{"compound": "gaseous InMe2(nPr)⁻", "system": "doublet, anion of: dimethyl(propyl)indium", "method": "ωB97X-D3(BJ)", "In Hirshfeld charge [e]": 0.10, "Hirshfeld partial charge on each Me ligand [e]": -0.36, "Hirshfeld charge on the propyl ligand [e]": -0.38, "Hirshfeld spin population on the In atom": 0.74, "Hirshfeld spin population on each methyl ligand": 0.08, "Hirshfeld spin population on the propyl ligand": 0.09}